Simulation summary

Within RPBE on rescaled r²SCAN geometries, an extra O atom in amorphous W50Si20N30 (mean over cells, without zero-point energy) (remark: not checked against measurements; a learned potential made the glass) is found to have an E$_{sol}$ (most stable site, per atom, vs. triplet O$_2$ gas) of -2.62 eV.

an added argon atom in amorphous Ta$_2$N (in one cell, at the most stable site, with nearby atoms Ta 2.55, N 2.60, Ta 2.64, N 2.65, Ta 2.69, N 2.73, N 2.80, Ta 3.01, Ta 3.05, Ta 3.20 Å away, without zero-point energy) was studied in PBEsol on rescaled r²SCAN geometries (remark: not checked against measurements; a most stable site has a host atom moved to another place, and a lower one may have been missed; a learned potential made the glass), where its solution energy at the most stable site per atom, relative to Ar gas equals 3.85 eV.

an added bromine atom in amorphous TaN (in one cell, at the most stable site, with nearby atoms Ta 2.63, Ta 2.70, Ta 2.70, N 2.72, N 2.76, N 2.95, N 2.99, Ta 3.12 Å away, without zero-point energy) was studied in PBEsol on rescaled r²SCAN geometries (remark: not checked against measurements; a site's energy may be too low, if the glass itself settled; a most stable site has a host atom moved to another place, and a lower one may have been missed; a learned potential made the glass), where its solution energy E$_s$ per dissolved atom at the energetically preferred site, from Br$_2$ gas equals -0.70 eV.

an added argon atom in amorphous Ti$_{35}$Al$_{15}$N$_{50}$ (in one cell, at the most stable site, with nearby atoms Ti 2.57, Ti 2.58, Ti 2.58, N 2.69, Al 2.71, N 2.72, N 2.83, N 2.83, N 2.85, Ti 3.01, Ti 3.06, Ti 3.16 Å away, without zero-point energy) was studied in r2SCAN (remark: not checked against measurements; a most stable site has a host atom moved to another place, and a lower one may have been missed; a learned potential made the glass), where its solution energy at the most stable site per atom, relative to Ar gas equals 3.53 eV.

Within r2SCAN, an added nitrogen atom in amorphous W$_4$N (one model cell, minimum-energy site, neighbouring W atoms at 2.03, 2.03, 2.04, 2.23 and 2.31 Å, no ZPE) (remark: not checked against measurements; the glass itself settled at a site, which makes this unsure; a learned potential made the glass) is found to have a solution energy E$_s$ per dissolved atom at the energetically preferred site, from N$_2$ gas of -1.11 eV.

an added oxygen atom in amorphous TiB$_2$ (one model cell, minimum-energy site, neighbouring Ti atoms at 1.96, 1.98, 1.99, 2.11 and 2.11 Å, no ZPE) was studied in RPBE on rescaled r²SCAN geometries (remark: not checked against measurements; the glass itself settled at a site, which makes this unsure; a most stable site has a host atom moved to another place, and a lower one may have been missed; a learned potential made the glass), where its E$_{sol}$ (most stable site, per atom, vs. triplet O$_2$ gas) equals -3.38 eV.

an added bromine atom in amorphous Ta$_{36}$Si$_{14}$N$_{50}$ (in one cell, at the most stable site, with nearby atoms Ta 2.60, Ta 2.65, Ta 2.75, N 2.82, Ta 2.91, N 2.92, N 2.93, N 2.99 Å away, without zero-point energy) was studied in RPBE on rescaled r²SCAN geometries (remark: not checked against measurements; a most stable site has a host atom moved to another place, and a lower one may have been missed; a learned potential made the glass), where its solution energy E$_s$ per dissolved atom at the energetically preferred site, from Br$_2$ gas equals -0.23 eV.

Within PBEsol on rescaled r²SCAN geometries, an added oxygen atom in amorphous W$_{64}$B$_{20}$N$_{16}$ (most favorable site in a single supercell, 1.99, 2.19, 2.21 and 2.27 Å from nearby W atoms, zero-point energy not included) (remark: not checked against measurements; a most stable site has a host atom moved to another place, and a lower one may have been missed; a learned potential made the glass) is found to have an E$_{sol}$ (most stable site, per atom, vs. triplet O$_2$ gas) of -2.79 eV.

an added boron atom in amorphous TiN (in one cell, at the most stable site, with nearby atoms N 1.48, Ti 2.23, Ti 2.43, Ti 2.44, Ti 2.48, Ti 2.58, Ti 2.63, Ti 2.67, Ti 2.83 Å away, without zero-point energy) was studied in r2SCAN (remark: not checked against measurements; a learned potential made the glass), where its solution energy per solute atom at the energetically preferred site, with respect to α-rhombohedral boron equals -0.38 eV.

an added carbon atom in amorphous Ru$_{72}$B$_{28}$ (zero-point energy omitted, average of the model structures) was studied in PBEsol on rescaled r²SCAN geometries (remark: not checked against measurements; a site's energy may be too low, if the glass itself settled; a most stable site has a host atom moved to another place, and a lower one may have been missed; a learned potential made the glass), where its lowest-energy-site solution energy per atom vs. diamond equals 0.19 eV.

an extra O atom in amorphous W39Si23N38 (in one cell, at the most stable site, with nearby atoms Si 1.69, Si 1.74, W 2.17 Å away, without zero-point energy) was studied in r2SCAN (remark: not checked against measurements; a learned potential made the glass), where its E$_{sol}$ (most stable site, per atom, vs. triplet O$_2$ gas) equals -4.40 eV.

Within PBEsol on rescaled r²SCAN geometries, an extra F atom in amorphous Ru50Ta50 (in one cell, at the most stable site, with nearby atoms Ta 2.09, Ta 2.14, Ta 2.19 Å away, without zero-point energy) (remark: not checked against measurements; a learned potential made the glass) is found to have a solution energy E$_s$ per dissolved atom at the energetically preferred site, from F$_2$ gas of -1.68 eV.